First-principles data

According to DFT (r2SCAN), MgGeTeO6 (P312) (remark: without LO-TO splitting) has a highest optical phonon frequency at Γ of 715 cm^-1. As measured, unstrained GeTe (rhombohedral, R3m) has a highest zone-centre phonon of 140 cm⁻¹ (A1 mode, Raman). According to DFT (PBEsol), α-GeTe (-2.4% biaxial strain in the (10-10) plane) (remark: without LO-TO splitting) has a highest optical phonon frequency at Γ of 128 cm^-1. According to DFT (PBEsol), stannite CdCu2Se4Sn (-2.4% biaxial strain in the (100) plane) (remark: without LO-TO splitting) has a highest optical phonon frequency at Γ of 229 cm^-1. At the SevenNet-0 (machine-learned potential) level, KBaBO3 (C2/m) (remark: without LO-TO splitting) shows a highest optical phonon frequency at Γ of 1186 cm^-1. At the DFT (PBEsol) level, Cd3ZnTe4 (Amm2) (+3% uniaxial strain along [100]) (remark: without LO-TO splitting) shows a highest optical phonon frequency at Γ of 166 cm^-1. At the MACE-MPA-0 (machine-learned potential) level, In2Al2AsSb3 (R3m) (remark: without LO-TO splitting) shows a highest optical phonon frequency at Γ of 314 cm^-1. At the GAM level, AlB2-type BaGa2 (remark: without LO-TO splitting) shows a highest optical phonon frequency at Γ of 180 cm^-1. At the PET-OMAD-S (machine-learned potential) level, BaBiCaGe (Pmmm) (on the lattice of BaCaSnBi) (remark: without LO-TO splitting) shows a highest optical phonon frequency at Γ of 139 cm^-1. According to r2SCAN+D3(BJ), LiGaSSe (R3m) (remark: without LO-TO splitting) has a highest optical phonon frequency at Γ of 452 cm^-1. At the hybrid DFT (HSE06) level, La2Zr2O5Se2 (I4/mmm) (at 6 GPa) (remark: without LO-TO splitting) shows a highest optical phonon frequency at Γ of 879 cm^-1. At the DFT (r2SCAN) level, GaRu2Ti3 (P4/mmm) (remark: without LO-TO splitting) shows a highest optical phonon frequency at Γ of 332 cm^-1. According to SevenNet-0 (machine-learned potential), CSbTa2 (P6_3/mmc) (remark: without LO-TO splitting) has a highest optical phonon frequency at Γ of 480 cm^-1. According to r2SCAN+D3(BJ), HfMo2O8 (P-3m1) (-3.6% biaxial strain in the (0001) plane, other dimensions held) (remark: without LO-TO splitting) has a highest optical phonon frequency at Γ of 1078 cm^-1. According to hybrid DFT (HSE06), Ag2O3 (Fdd2) (remark: without LO-TO splitting) has a highest optical phonon frequency at Γ of 604 cm^-1. At the PET-MAD-S 1.6 (machine-learned potential) level, Cu4LiZr (F-43m) (+4.5% shear strain between [110] and [001]) (remark: without LO-TO splitting) shows a highest optical phonon frequency at Γ of 377 cm^-1. According to DFT (PBEsol), N3Nb4 (R-3m) (remark: without LO-TO splitting) has a highest optical phonon frequency at Γ of 545 cm^-1.